DFT results

Calculations on an ordered monolayer of the phosphonic acid C12H11O3P (R-PO(OH)2 → RPO3H* + H*, R = biphenyl-4-yl, H* on a surface anion) on clean monoclinic ZrO2(-111) (4.51 × 10¹⁴ molecules/cm², 2 per cell) with optB88-vdW on rev-vdW-DF2 geometries (remark: not checked against measurements; a proton has passed between the heads, so the equation gives their average form) yield a per-molecule reaction energy ΔE_r (from the uncoated surface and gaseous reactant, ΔE_r < 0 favorable) of -3.46 eV.